Formula & Case & Theory & Remark & Highest occupied state relative to that of the polar Pca2_1 film (anion alignment) [eV] & ΔE$_{CBM}$ vs polar Pca21 film (anion alignment) [eV] \\
\hline
HfO$_2$:Sc (Pca2₁, 12.5% cation-site substitution, 3.12% of O sites vacant for charge balance) & epitaxially strained to the (111) plane of the polar phase at +2% biaxial strain, in its own lowest-energy orientation, single Hf$_{28}$Sc$_4$O$_{62}$ SQS & HSE06 on r2SCAN+rVV10 geometries & not checked against measurements & 0.00 & 0.00 \\
polar orthorhombic HfO$_2$ (space group 29) with a cation-site Ti fraction of 12.5% & epitaxially strained to the (111) plane of the polar phase at -2% biaxial strain, in its own lowest-energy orientation, single Hf$_{28}$Ti$_4$O$_{64}$ SQS & HSE06 on r2SCAN+rVV10 geometries & not checked against measurements & 0.00 & 0.00 \\
P42/nmc tetragonal HfO$_2$, Be on 3.12% of cation sites, compensating O vacancies on 1.56% of O sites & epitaxially strained to the (001) plane of the polar phase at 0% biaxial strain, in its own lowest-energy orientation, single Hf$_{31}$BeO$_{63}$ SQS & HSE06 on r2SCAN+rVV10 geometries & not checked against measurements; the tetragonal cell is distorted, and is tetragonal only on average & -0.13 & 0.52 \\
monoclinic ZrO$_2$, space group P21/c, with Ti substituted on 12.5% of the cation sublattice & epitaxially strained to the (001) plane of the polar phase at +2% biaxial strain, in its own lowest-energy orientation, single Zr$_{28}$Ti$_4$O$_{64}$ SQS & HSE06 on r2SCAN+rVV10 geometries & not checked against measurements & 0.11 & -0.03 \\
antipolar orthorhombic (Pbca) Hf0.5Zr0.5O2 with Zn on 3.12% of the cation sites and compensating vacancies on 1.56% of the O sites & clamped to the polar phase's (111) plane at 0% biaxial strain, in its own lowest orientation, one quasi-random Zr16Hf15ZnO63 cell & HSE06 on r2SCAN+rVV10 geometries & not checked against measurements & -0.10 & 0.05 \\
P42/nmc tetragonal Hf$_{0.5}$Zr$_{0.5}$O$_2$, Ba on 6.25% of cation sites, compensating O vacancies on 3.12% of O sites & epitaxially strained to the (001) plane of the polar phase at 0% biaxial strain, in its own lowest-energy orientation, single Hf$_{15}$Zr$_{15}$Ba$_2$O$_{62}$ SQS & HSE06 on r2SCAN+rVV10 geometries & not checked against measurements; the tetragonal cell is distorted, and is tetragonal only on average & -0.05 & 0.15 \\
monoclinic (P21/c) HfO2 with Y on 12.5% of the cation sites and compensating vacancies on 3.12% of the O sites & clamped to the polar phase's (111) plane at +2% biaxial strain, in its own lowest orientation, one quasi-random Hf28Y4O62 cell & HSE06 on r2SCAN+rVV10 geometries & not checked against measurements & -0.17 & -0.25 \\
P42/nmc tetragonal HfO$_2$, Y on 6.25% of cation sites, compensating O vacancies on 1.56% of O sites & epitaxially strained to the (001) plane of the polar phase at +3% biaxial strain, in its own lowest-energy orientation, single Hf$_{30}$Y$_2$O$_{63}$ SQS & HSE06 on r2SCAN+rVV10 geometries & not checked against measurements; the tetragonal cell is distorted, and is tetragonal only on average & -0.08 & 1.06 \\
monoclinic Hf$_{0.5}$Zr$_{0.5}$O$_2$, space group P21/c, with Ti substituted on 12.5% of the cation sublattice & epitaxially strained to the (111) plane of the polar phase at -2% biaxial strain, in its own lowest-energy orientation, single Hf$_{14}$Zr$_{14}$Ti$_4$O$_{64}$ SQS & HSE06 on r2SCAN+rVV10 geometries & not checked against measurements; the monoclinic phase is strongly distorted & -0.17 & 0.00 \\
ZrO$_2$:Nd (Pca2₁, 6.25% cation-site substitution, 1.56% of O sites vacant for charge balance) & epitaxially strained to the (111) plane of the polar phase at +2% biaxial strain, in its own lowest-energy orientation, single Zr$_{30}$Nd$_2$O$_{63}$ SQS & HSE06 on r2SCAN+rVV10 geometries & not checked against measurements; 4f levels left out & 0.00 & 0.00 \\
tetragonal (P42/nmc) Hf0.5Zr0.5O2 with Al on 6.25% of the cation sites and Ta on 6.25% of the cation sites & clamped to the polar phase's (001) plane at -2% biaxial strain, in its own lowest orientation, one quasi-random Hf14Zr14Al2Ta2O64 cell & HSE06 on r2SCAN+rVV10 geometries & not checked against measurements; the tetragonal cell is distorted, and is tetragonal only on average & -0.21 & -0.11 \\
m-phase ZrO$_2$ (P21/c), uncompensated V_O site fraction 3.12% & Zr$_{32}$O$_{62}$ cell, energetically most favorable orientation of this phase when held to the polar phase's (001) plane at -2% equibiaxial strain & HSE06 on r2SCAN+rVV10 geometries & not checked against measurements & 0.63 & -0.15 \\
Al-doped antipolar orthorhombic Pbca HfO$_2$ with 12.5% Al on the cation sites and 3.12% charge-compensating O vacancies on the O sites & epitaxially strained to the (001) plane of the polar phase at -2% biaxial strain, in its own lowest-energy orientation, single Hf$_{28}$Al$_4$O$_{62}$ SQS & HSE06 on r2SCAN+rVV10 geometries & not checked against measurements; a more distorted form of the stress-free polar phase is lower & 0.03 & 0.07 \\
o-Hf$_{0.5}$Zr$_{0.5}$O$_2$ (Pca2₁, polar) & epitaxially strained to the (011) plane of the polar phase at +3% biaxial strain, in its own lowest-energy orientation, single Hf$_{16}$Zr$_{16}$O$_{64}$ SQS & HSE06 on r2SCAN+rVV10 geometries & not checked against measurements & 0.00 & 0.00 \\
polar orthorhombic HfO$_2$ (space group 29) with a cation-site Ce fraction of 6.25% & epitaxially strained to the (001) plane of the polar phase at +1% biaxial strain, in its own lowest-energy orientation, single Hf$_{30}$Ce$_2$O$_{64}$ SQS & HSE06 on r2SCAN+rVV10 geometries & not checked against measurements & -0.01 & 0.04 \\
HfO$_2$ in the orthorhombic Pbcn structure with 6.25% Al and 6.25% Ta substitution on the cation sublattice & epitaxially strained to the (001) plane of the polar phase at -2% biaxial strain, in its own lowest-energy orientation, single Hf$_{28}$Al$_2$Ta$_2$O$_{64}$ SQS & HSE06 on r2SCAN+rVV10 geometries & not checked against measurements & -0.33 & 0.03 \\